Calculated properties

With r²SCAN ΔSCF on HSE06 geometries, we obtain for a Si atom (bonded to 1 N at 1.71 Å and 3 Si at 2.30 to 2.39 Å; bonded to the added N; 0.8 Å into the Si from the interface) at a Si dangling bond (backed by three Si, a centre of the Pb family) with added NH2 (charge 0; 0.1 Å into the amorphous SiO2 from the interface) in a stack of SiO2/Si(001) stack (structure 3) (remark: atoms' shifts narrowly missed their lab check; one small model of the interface; the frozen core made Si's shifts 12% too large in test molecules) a Si 2p binding energy minus its mean over interior atoms of the silicon without the defect of 0.28 eV.